WC gives SrMg₂Pt [R3m] a theoretical electronic band gap of 0.0 eV.
r2SCAN gives KAuSe₂ [P4/mbm] a theoretical electronic band gap of 1.0 eV.
HSE06 gives Cd2Pb2SeTe3 [R3m] a theoretical electronic band gap of 1.4 eV.
WC predicts that La₃Y₂Si₂O₁₂ [C2/m] has a theoretical electronic band gap of 0.0 eV.
PBEsol+DMFT gives Ta₆NiPt₃ [Amm2] a theoretical electronic band gap of 0.0 eV.
HISS+SOC predicts that Ge₄S₂Se₅Te [P3m1] has a theoretical electronic band gap of 0.0 eV.
r2SCAN predicts that Ga₄SiGeS₂ [I4̄] has a theoretical electronic band gap of 1.5 eV.
PBEsol predicts that BeCu₂GeS₄ [I4̄2m] has a theoretical electronic band gap of 0.4 eV.
HSE06 predicts that Ta₂W₃Mn [R3̄m] has a theoretical electronic band gap of 0.0 eV.
HSE06 gives ZrPtZnIn [F4̄3m] a theoretical electronic band gap of 0.0 eV.
r2SCAN predicts that RbKAuAs [Ama2] (6 GPa) has a theoretical electronic band gap of 1.1 eV.
PBEsol predicts that NaHSe [P2₁/m] has a theoretical electronic band gap of 2.3 eV.